cobalt at the Σ3 (112)[1$\bar{1}$0] symmetric tilt grain boundary in fcc rhodium, 1 solute atom per 0.71 nm² by DFT-r2SCAN (remark: not checked against measurements) → E$_{seg}$^FS (substitutional site in bulk Rh → most stable site on either fracture surface, negative = bound) -0.29 eV
amorphous Ga-Zn oxide (Ga:Zn = 2:1), Zn atom (bonded to 4 O; 3.00 Å from the defect) at interstitial H (charge -1; as H on metal; nearest metals Ga at 1.6 Å, Ga at 2.7 Å, Zn at 3.0 Å, Zn at 3.0 Å and Ga at 3.1 Å) by DFT-r2SCAN (remark: not checked against measurements; a learned potential made the glass; usually not the lowest form at this charge; without the cell's charged background, about 0.2 eV higher per unit of positive charge; with the core hole its sign may differ) → initial-state Zn 1s core-level shift (CLS) from the mean Zn binding energy in the defect-free film -0.81 eV, initial-state contribution to the Zn 1s binding energy shift, referenced to the same atom with no defect present 0.06 eV